- (B, Y) co-doped layered hexagonal AlN with 16.7% B and 16.7% Y on the cation sites, layers held flat, fully relaxed, single Al$_{32}$B$_8$Y$_8$N$_{48}$ SQS: r2SCAN+rVV10 mean atomic charge of Al from Bader analysis 2.50 e, mean atomic charge of B from Bader analysis 2.21 e, mean atomic charge of Y from Bader analysis 1.99 e, mean atomic charge of N from Bader analysis -2.37 e